Simulation summary

Within HSE06, a carbon-on-silicon antisite adjacent to vanadium at the silicon position in 4H-SiC (ground-state structure at each charge state q) (remark: not checked against measurements) is found to have an ε(0/-1) − E_VBM at ΔV/V = -1.5% (hydrostatic) of 2.106 eV, an ε(0/-1) − E_VBM at ΔV/V = +1.5% (hydrostatic) of 1.997 eV, a (0/-1) charge transition level above the VBM at -2% biaxial strain in the (001) plane of 2.115 eV, a (0/-1) charge transition level above the VBM at +2% biaxial strain in the (001) plane of 1.818 eV, a Fermi level above EV at which the stable charge state changes between 0 and -1, for the lowest-energy defect orientation at -1% strain under uniaxial stress along [100] of 2.013 eV and a Fermi level above EV at which the stable charge state changes between 0 and -1, for the lowest-energy defect orientation at +1% strain under uniaxial stress along [100] of 1.992 eV.

Yttrium at the hafnium position adjacent to interstitial copper (Y_Hf–Cuᵢ) in m-HfO₂ (ground-state structure at each charge state q) was studied in HSE06 (remark: the supercell may bias an open shell's anisotropy; not checked against measurements), where its ε(+1/0) − E_VBM at ΔV/V = -1.5% (hydrostatic) equals 2.690 eV, its ε(+1/0) − E_VBM at ΔV/V = +1.5% (hydrostatic) equals 2.755 eV, its (+1/0) charge transition level above the VBM at -2% biaxial strain in the (001) plane equals 2.712 eV, its (+1/0) charge transition level above the VBM at +2% biaxial strain in the (001) plane equals 2.716 eV, its thermodynamic transition level ε(+1/0) relative to the valence band maximum, uniaxial stress along [100] giving -1% strain equals 2.700 eV and its thermodynamic transition level ε(+1/0) relative to the valence band maximum, uniaxial stress along [100] giving +1% strain equals 2.760 eV.